DFT results

Crystal; Case; Functional; Remark; Result
amorphous SiO₂ surface with an OH density of 4.1 nm⁻²; "reaction O-H* + WF6 → O-WF5* + HF at a full inhibitor layer of bis(dimethylamino)dimethylsilane (bound by SiMe2(NMe2)2 + H* → SiC4H12N* + C2H7N; 2.1 per nm²), 1.45 nm² cell, gas at 10 Pa"; transition-state theory on optB88-vdW//r2SCAN+rVV10; "not checked against measurements; one patch of a glass that a learned potential made; the slab has a lower form; with estimated vibrations"; "Arrhenius activation energy of the reaction from the adsorbed state at 400 °C 1.29 eV; log10 of the forward rate constant from the adsorbed state (s⁻¹) at 400 °C 0.9; lg(k_rev/s⁻¹), T = 400 °C 7.3; log10 of the fraction of impinging molecules that react at 400 °C -11.4"
amorphous Al₂O₃ surface with an OH density of 7.2 nm⁻²; "reaction [CHO2]* + Mo(CO)6 → [CHO2]Mo(CO)5* + CO at a full inhibitor layer of HCOOH (bound by HCOOH + OH* → CHO2* + H2O; 4.5 per nm²), less one molecule per cell,, 1.11 nm² cell, gas at 10 Pa"; transition-state theory on HSE06-D3(BJ)//r2SCAN+rVV10; "not checked against measurements; an unconfirmed saddle; one patch of a glass that a learned potential made; the slab has a lower form; with estimated vibrations"; "Arrhenius activation energy of the reaction from the adsorbed state at 250 °C 1.39 eV; log10 of the forward rate constant from the adsorbed state (s⁻¹) at 250 °C -1.1; lg(k_rev/s⁻¹), T = 250 °C 7.0; log10 of the fraction of impinging molecules that react at 250 °C -11.5"